r²SCAN predicts that the Tm-In compound Tm5In3 (P6_3/mcm) has a nearest-neighbour Tm–In distance of 3.11 Å.
r²SCAN gives La7Cu3 (P63mc) a V/N of 30.3 Å³ per atom.